DFT results

Compound; Case; Theory; Remark; Result
amorphous In-Ga-Zn oxide (In:Ga:Zn = 1:2:1); "O atom (bonded to 1 In and 2 Ga; 3.81 Å from the defect) at interstitial H (charge +1; as a hydroxyl; nearest metals Zn at 2.4 Å, Ga at 2.4 Å, In at 2.4 Å, Ga at 2.8 Å and In at 2.8 Å)"; HSE06 on r2SCAN geometries; "such values missed their lab check; a learned potential made the glass"; quadrupole coupling C_Q of ¹⁷O 5.60 MHz
underdense amorphous InGaZnO4 of density 4.75 g/cm³; "O atom (bonded to 1 In and 2 Ga; 3.20 Å from the defect) at an O vacancy (charge 0; the missing O was bonded to 1 In, 2 Ga and 1 Zn; nearest metals Ga at 1.6 Å, In at 2.1 Å, Ga at 2.2 Å, Zn at 2.5 Å and Ga at 2.9 Å)"; LAK on r2SCAN geometries; "such values missed their lab check; a learned potential made the glass"; quadrupole coupling C_Q of ¹⁷O 4.64 MHz
a-In–Ga–Zn–O with cation ratio In:Ga:Zn = 2:1:2; O atom (bonded to 2 In, 1 Ga and 1 Zn at 1.98 to 2.28 Å), defect-free, quenched sample 4; r²SCAN; "such values missed their lab check; a learned potential made the glass"; "quadrupole coupling C_Q of ¹⁷O 3.35 MHz; field-gradient asymmetry η 0.51"
amorphous Ga2O3; "O atom (bonded to 3 Ga; 3.22 Å from the defect) at interstitial H (charge +1; as a hydroxyl; nearest metals Ga at 2.3 Å, Ga at 2.4 Å, Ga at 2.5 Å, Ga at 2.7 Å and Ga at 3.1 Å)"; LAK on r2SCAN geometries; "such values missed their lab check; a learned potential made the glass"; quadrupole coupling C_Q of ¹⁷O 6.74 MHz
amorphous In-Zn oxide (In:Zn = 1:3); "O atom (bonded to 2 In and 2 Zn; 3.69 Å from the defect) at interstitial H (charge -1; as a hydroxyl; nearest metals Zn at 2.6 Å, In at 2.7 Å, In at 2.8 Å, Zn at 2.9 Å and Zn at 2.9 Å)"; HSE06 on r2SCAN geometries; "such values missed their lab check; a learned potential made the glass; it may ionize in a larger cell; metals trap two of the electrons, and in HSE06 such forms are almost never as stable as charge +1"; quadrupole coupling C_Q of ¹⁷O -2.41 MHz
amorphous indium gallium oxide with an atomic In:Ga ratio of 1:1; "O atom (bonded to 1 In and 2 Ga; 3.08 Å from the defect) at an O vacancy (charge 0; the missing O was bonded to 2 In and 1 Ga; nearest metals In at 1.6 Å, In at 1.8 Å, Ga at 2.2 Å, Ga at 3.6 Å and Ga at 3.7 Å)"; LAK on r2SCAN geometries; "such values missed their lab check; a learned potential made the glass"; quadrupole coupling C_Q of ¹⁷O 5.97 MHz
a-In–Ga–Zn–O with cation ratio In:Ga:Zn = 2:1:1; O atom (bonded to 2 In and 1 Ga at 1.84 to 2.17 Å), defect-free, quenched sample 1; r2SCAN with semicore states; "such values missed their lab check; a learned potential made the glass"; quadrupole coupling C_Q of ¹⁷O 6.00 MHz
amorphous In-Ga-Zn oxide (In:Ga:Zn = 1:3:2); "O atom (bonded to 2 Ga and 1 Zn; 2.89 Å from the defect) at an O vacancy holding one H (charge +1; as H on metal; the missing O was bonded to 1 In, 1 Ga and 2 Zn; nearest metals Ga at 1.8 Å, Zn at 1.9 Å, In at 2.4 Å, Zn at 2.6 Å and Ga at 3.6 Å)"; r²SCAN; "such values missed their lab check; a learned potential made the glass"; "quadrupole coupling C_Q of ¹⁷O 5.29 MHz; field-gradient asymmetry η 0.38"
a-In–Ga–Zn–O with cation ratio In:Ga:Zn = 2:1:3; "O atom (neighbours Zn at 1.92 Å (which has 4 O), Ga at 1.97 Å (5 O), In at 2.06 Å (5 O); 2.42 Å from the defect) at an O vacancy holding one H (charge -1; as H on metal; the missing O was bonded to 2 In and 2 Zn; nearest metals Zn at 1.9 Å, In at 1.9 Å, Zn at 2.3 Å, In at 2.6 Å and Zn at 3.7 Å)"; r²SCAN; "such values missed their lab check; a learned potential made the glass; it may ionize in a larger cell; metals trap two of the electrons, and in HSE06 such forms are almost never as stable as charge +1"; "quadrupole coupling C_Q of ¹⁷O 4.56 MHz; field-gradient asymmetry η 0.15"
amorphous In2O3; "O atom (bonded to 4 In; 3.14 Å from the defect) at interstitial H (charge +1; as a hydroxyl; nearest metals In at 2.5 Å, In at 2.6 Å, In at 2.9 Å, In at 3.1 Å and In at 3.3 Å)"; r²SCAN; "such values missed their lab check; a learned potential made the glass; the structure isn't a minimum in HSE06; the sign means little, as η is near 1"; "quadrupole coupling C_Q of ¹⁷O 1.71 MHz; field-gradient asymmetry η 0.97"
a-In–Ga–Zn–O with cation ratio In:Ga:Zn = 10:1:1; "O atom (bonded to 3 In and 1 Ga; 3.31 Å from the defect) at interstitial H (charge +1; as a hydroxyl; nearest metals In at 2.6 Å, In at 2.7 Å, In at 2.7 Å, Ga at 2.9 Å and In at 3.0 Å)"; HSE06 on r2SCAN geometries; "such values missed their lab check; a learned potential made the glass; the sign means little, as η is near 1"; quadrupole coupling C_Q of ¹⁷O 2.46 MHz
a-In–Ga–Zn–O with cation ratio In:Ga:Zn = 1:1:4; "O atom (bonded to 4 Zn; to 3 Zn without the defect; 3.00 Å from the defect) at interstitial H (charge -1; as H on metal; nearest metals Ga at 1.5 Å, In at 2.3 Å, Zn at 2.5 Å, Zn at 2.5 Å and Zn at 3.1 Å)"; LAK on r2SCAN geometries; "such values missed their lab check; a learned potential made the glass; usually not the lowest form at this charge; includes a lasting rearrangement of the glass"; quadrupole coupling C_Q of ¹⁷O 1.75 MHz
a-In–Ga–Zn–O with cation ratio In:Ga:Zn = 3:1:2; "O atom (bonded to 1 In, 1 Ga and 2 Zn; 2.85 Å from the defect) at an O vacancy (charge +2; the missing O was bonded to 1 In, 1 Ga and 2 Zn; nearest metals Zn at 2.0 Å, Zn at 2.3 Å, In at 2.6 Å, Ga at 2.6 Å and In at 3.3 Å)"; LAK on r2SCAN geometries; "such values missed their lab check; a learned potential made the glass"; quadrupole coupling C_Q of ¹⁷O -2.82 MHz
amorphous indium zinc oxide with an atomic In:Zn ratio of 1:1; O atom (bonded to 3 In and 1 Zn at 1.95 to 2.28 Å), defect-free, quenched sample 2; LAK on r2SCAN geometries; "such values missed their lab check; a learned potential made the glass"; quadrupole coupling C_Q of ¹⁷O -1.93 MHz
a-In–Ga–Zn–O with cation ratio In:Ga:Zn = 5:1:6; "O atom (bonded to 2 In and 2 Zn; 3.10 Å from the defect) at an O vacancy holding one H (charge +1; as H on metal; the missing O was bonded to 3 In; nearest metals In at 2.1 Å, In at 2.3 Å, In at 2.6 Å, In at 2.9 Å and In at 3.3 Å)"; HSE06 on r2SCAN geometries; "such values missed their lab check; a learned potential made the glass"; quadrupole coupling C_Q of ¹⁷O -1.35 MHz
amorphous indium gallium oxide with an atomic In:Ga ratio of 2:1; "O atom (bonded to 4 In; 3.99 Å from the defect) at interstitial H (charge -1; as a hydroxyl; nearest metals In at 2.5 Å, Ga at 2.5 Å, In at 2.6 Å, In at 2.6 Å and In at 2.9 Å)"; HSE06 on r2SCAN geometries; "such values missed their lab check; a learned potential made the glass; it may ionize in a larger cell; metals trap two of the electrons, and in HSE06 such forms are almost never as stable as charge +1; includes a lasting rearrangement of the glass"; quadrupole coupling C_Q of ¹⁷O 1.56 MHz
amorphous In-Ga-Zn oxide (In:Ga:Zn = 3:1:1); "O atom (bonded to 3 In and 1 Ga; 2.68 Å from the defect) at interstitial H (charge +1; as a hydroxyl; nearest metals In at 2.6 Å, Zn at 2.7 Å, In at 2.7 Å, Ga at 2.7 Å and In at 2.8 Å)"; LAK on r2SCAN geometries; "such values missed their lab check; a learned potential made the glass"; quadrupole coupling C_Q of ¹⁷O -2.23 MHz
a-In–Ga–Zn–O with cation ratio In:Ga:Zn = 1:4:1; "O atom (neighbours Ga at 1.83 Å (which has 4 O), Ga at 1.89 Å (4 O), Ga at 1.92 Å (4 O); 2.22 Å from the defect) at an O vacancy (charge +2; the missing O was bonded to 3 Ga; nearest metals Ga at 2.0 Å, Ga at 2.1 Å, Ga at 2.2 Å, Ga at 2.9 Å and Ga at 3.5 Å)"; LAK on r2SCAN geometries; "such values missed their lab check; a learned potential made the glass; includes a lasting rearrangement of the glass"; "quadrupole coupling C_Q of ¹⁷O 6.32 MHz; field-gradient asymmetry η 0.26"
amorphous indium gallium oxide with an atomic In:Ga ratio of 1:5; "O atom (bonded to 1 In and 2 Ga; 2.90 Å from the defect) at an O vacancy (charge 0; the missing O was bonded to 3 Ga; nearest metals Ga at 1.5 Å, Ga at 1.6 Å, Ga at 2.2 Å, Ga at 3.5 Å and Ga at 3.9 Å)"; r²SCAN; "such values missed their lab check; a learned potential made the glass"; "quadrupole coupling C_Q of ¹⁷O 4.89 MHz; field-gradient asymmetry η 0.25"
a-In–Ga–Zn–O with cation ratio In:Ga:Zn = 1:1:2; O atom (bonded to 1 In, 2 Ga and 1 Zn at 1.85 to 2.33 Å), defect-free, quenched sample 3; r2SCAN with semicore states; "such values missed their lab check; a learned potential made the glass"; quadrupole coupling C_Q of ¹⁷O 3.36 MHz
amorphous indium zinc oxide with an atomic In:Zn ratio of 1:5; O atom (bonded to 2 In and 2 Zn at 1.95 to 2.30 Å), defect-free, quenched sample 1; r2SCAN with semicore states; "such values missed their lab check; a learned potential made the glass"; quadrupole coupling C_Q of ¹⁷O 2.50 MHz
amorphous In-Zn oxide (In:Zn = 5:1); "O atom (bonded to 3 In and 1 Zn; 3.48 Å from the defect) at interstitial H (charge -1; as H on metal; nearest metals Zn at 1.6 Å, In at 1.9 Å, In at 2.9 Å, Zn at 3.1 Å and In at 3.5 Å)"; r²SCAN; "such values missed their lab check; a learned potential made the glass; usually not the lowest form at this charge"; "quadrupole coupling C_Q of ¹⁷O -3.12 MHz; field-gradient asymmetry η 0.55"
amorphous In-Ga-Zn oxide (In:Ga:Zn = 2:2:1); "O atom (bonded to 2 In and 1 Ga; 3.88 Å from the defect) at interstitial H (charge -1; as H on metal; nearest metals Zn at 1.8 Å, In at 1.8 Å, Ga at 2.5 Å, Ga at 3.1 Å and In at 3.2 Å)"; r²SCAN; "such values missed their lab check; a learned potential made the glass; usually not the lowest form at this charge"; "quadrupole coupling C_Q of ¹⁷O 4.90 MHz; field-gradient asymmetry η 0.42"
amorphous In-Ga-Zn oxide (In:Ga:Zn = 4:2:3); O atom (bonded to 4 In at 2.10 to 2.46 Å), defect-free, quenched sample 2; r²SCAN; "such values missed their lab check; a learned potential made the glass"; "quadrupole coupling C_Q of ¹⁷O 3.30 MHz; field-gradient asymmetry η 0.13"
amorphous gallium zinc oxide with an atomic Ga:Zn ratio of 5:1; "O atom (bonded to 3 Ga; 3.71 Å from the defect) at interstitial H (charge -1; as a hydroxyl; nearest metals Ga at 2.4 Å, Ga at 2.4 Å, Zn at 2.9 Å, Ga at 2.9 Å and Ga at 3.3 Å)"; r²SCAN; "such values missed their lab check; a learned potential made the glass; metals trap two of the electrons, and in HSE06 such forms are almost never as stable as charge +1"; "quadrupole coupling C_Q of ¹⁷O 4.76 MHz; field-gradient asymmetry η 0.35"